DFT (r2SCAN) gives fluorite-type PtGa2 [Fm-3m] a share of sunlight that a flat surface absorbs of 22 %, a plasmonic quality −ε1/ε2 at 633 nm of 2.57, a reflectance at 633 nm of 84 %, a transmittance of daylight through a film 10 nm thick of 50 %, a contrast of the reflectance between polarisations at 633 nm of 0 points and a ratio of the second-greatest to the greatest of the three principal plasma energies of 1.

r²SCAN+rVV10 gives Ba2YPaO6 [Fm-3m] (remark: without LO-TO splitting) a highest zone-center phonon of 793 cm-1.